Calculated properties

Formula & Space group & Case & Method & Remark & Result \\
\hline
Y5Sc4In4 & I4/m & (101) surface, 8.8 Å film & MACE-MPA-0 (machine-learned potential) & - & surface energy 1.09 J/m² \\
tetragonal RhNi4 & I4/mmm, No. 139 & - & r2SCAN meta-GGA & doubtful & bulk modulus 222 GPa \\
tetragonal Fe3Al & I4/mmm, No. 139 & Al-site Ga (GaAl), 1/8 substitution & BEEF-vdW & - & density of states within about 0.4 eV of the Fermi level 0.925 states/eV per atom; spin polarisation near the Fermi level -37.31 %; net spin moment of the cell 46.93 μB; largest spin moment on one atom 2.358 μB \\
rhombohedral ScAgTe2 & R3m, No. 160 & (11-20) face, 6.3-Å-thick slab & HSE06 hybrid DFT & - & ionization energy 5.67 eV \\
NbCo2 & P63/mmc & - & PBEsol+DMFT & - & largest lasting moment of a d shell in the paramagnet 0.318 μB; largest instantaneous moment of a d shell 1.754 μB; mass enhancement of the quasiparticles 1.415 \\
MgTaGe & - & slab model of the (001) surface, ≈14-Å-thick layer with the outermost Mg substituted by In, indices in the ordered crystal's lattice basis & optB88-vdW & - & density of states within about 0.2 eV of the Fermi level 0.564 states/eV per atom \\
tetragonal CsSrCl3 & P4/mbm, No. 127 & (100) face, 11.6-Å-thick slab & BLYP & - & surface energy 0.24 J/m² \\
tetragonal YRuIrSi2 & I-4m2, No. 119 & neutral Ru monovacancy (VRu), cell size N_atoms = 25 & optB86b-vdW & - & density of states within about 0.4 eV of the Fermi level 0.410 states/eV per atom \\
monoclinic Ni3GeSi2 & P21/m, No. 11 & neutral Ge-on-Ni antisite defect (GeNi) (next to 2 Ge, 4 Ni and 4 Si), cell size N_atoms = 24 & TM & - & density of states within about 0.4 eV of the Fermi level 0.367 states/eV per atom \\
tetragonal La2Ir4ZnGe3 & P-4m2, No. 115 & neutral N interstitial defect (N_{i}), 30-site supercell, all Δμ = 0 relative to the elemental phases & r2SCAN meta-GGA & - & formation energy 0.89 eV \\
hexagonal Sc2CoAl3 & P63/mmc, No. 194 & (10-10) face, 9.1-Å-thick slab & HSE06 hybrid DFT & - & computed band gap 0.00 eV \\
FeCo2PdNi4 & Pmmm & - & PBEsol+DMFT & - & largest lasting moment of a d shell in the paramagnet 2.317 μB; largest instantaneous moment of a d shell 2.634 μB \\